Calculated properties

gallium(III) nitride (GaN), In_Ga–Cd_Ga, charge 0, spin 1/2, about Cs symmetry, nucleus: Ga with 4 N at 1.93 to 1.95 Å, 1.94 Å from the atom with the most spin
functional: HSE06
remark: the isotropic part lacks core polarization
smallest-magnitude principal value of the ⁶⁹Ga hyperfine tensor: -72.9 MHz
intermediate-magnitude principal value of the ⁶⁹Ga hyperfine tensor: -74.0 MHz
gallium-69 hyperfine parameter along the principal axis of strongest coupling: -76.0 MHz

gallium(III) phosphide (GaP), Ga_P, charge 0, spin 1, about C3v symmetry, nucleus: Ga with 3 P at 2.33 to 2.36 Å and 1 Ga at 2.50 Å, 2.5 Å from the atom with the most spin, mean of 3 alike
functional: HSE06
remark: the ground state is unsure; the isotropic part lacks core polarization
smallest-magnitude principal value of the ⁶⁹Ga hyperfine tensor: 148 MHz
intermediate-magnitude principal value of the ⁶⁹Ga hyperfine tensor: 149 MHz
gallium-69 hyperfine parameter along the principal axis of strongest coupling: 247 MHz

beta-Ga2O3 (C2/m), Mn on Ga's site, charge -1, spin 5/2, on the Ga site with 6 O at a mean 2.00 Å, about Cs symmetry, nucleus: Ga with 6 O at 1.89 to 2.10 Å, 3.05 Å from the atom with the most spin, mean of 2 alike
functional: HSE06
remark: the isotropic part lacks core polarization
smallest-magnitude principal value of the ⁶⁹Ga hyperfine tensor: 5.64 MHz
intermediate-magnitude principal value of the ⁶⁹Ga hyperfine tensor: 5.90 MHz
gallium-69 hyperfine parameter along the principal axis of strongest coupling: 7.57 MHz